formula; space group; system; functional; remark; result
Y6Ga2CN; #123; -; r²SCAN; -; calculated band gap 0.00 eV
Mn2FeAs; F-43m; -; HSE06; doubtful; "density of states within about 0.2 eV of the Fermi level 0.286 states/eV per atom; spin polarisation near the Fermi level 22.74 %; largest spin moment on one atom 3.449 μB"
ordered KPt2Se0.5S2.5; #8; at the lattice parameters of Rb2Pt4SeS5; HSE06; -; calculated smallest direct gap 2.211 eV
InGa3Al2N6; #146; -; GGA-PBEsol; -; formation energy -0.80 eV per atom
NiCo5Ge3; #193; under 6 GPa; LDA (VWN); -; density of states within about 0.4 eV of the Fermi level 1.035 states/eV per atom
C22H12N2O2S; #2; under 1 GPa; r2SCAN+D3(BJ); doubtful; hole mass (harmonic mean over directions) 5.429 m_e
Zn4Pb3Se3Te4; #160; -; PET-MAD-S 1.6 (machine-learned potential); -; volume 32.0 Å³ per atom
Ga6P4SbAs; #21; -; evGW@r2SCAN; -; calculated band gap 1.70 eV
ZnTlN3O6; #146; -; vdW-DF-cx; doubtful; mean electron effective mass 3.97 electron masses
β-Ge3N4; P63/m; +3.6% shear strain between [1-100] and [11-20]; GGA-PBEsol; -; mean electron effective mass 0.24 electron masses
TaPd; #129; under uniaxial strain of +2% in the [100] direction; HSE06; -; calculated band gap 0.00 eV
Zr2PdCu; #123; under uniaxial strain of +1% in the [110] direction; r²SCAN; -; "density of states within about 0.2 eV of the Fermi level 1.036 states/eV per atom; mean Fermi velocity 3.348 10⁵ m/s; energy relative to the unstrained cell 0.489 meV/atom; uniaxial stress, positive in tension 0.779 GPa"